Computed values

1. gas-phase reaction e + FeF$_2$(CO) → FeF(CO) + F⁺ + 2e: CCSD(T)//ωB97X-D3(BJ) (remark: not checked against measurements) 0 K thermochemical limit for the reaction 22.33 eV
2. dissociative electron ionisation of an isolated LiCl molecule (products: Li, Cl⁺, 2 e⁻): B2GP-PLYP-D3(BJ)//ωB97X-D3(BJ) (remark: not checked against measurements) 0 K thermochemical limit for the reaction 17.58 eV
3. gas-phase negative ion formation via e⁻ + CH$_2$ClI → CH$_2$I⁻ + Cl: PBE0-D3(BJ)//ωB97X-D3(BJ) (remark: not checked against measurements) 0 K thermochemical limit for the reaction 2.35 eV
4. the gas-phase dissociative electron attachment e⁻ + SbCl2(OEt) → SbCl(OEt) + Cl⁻: PBE0-D3(BJ)//ωB97X-D3(BJ) (remark: not checked against measurements) 0 K thermochemical limit for the reaction 0.03 eV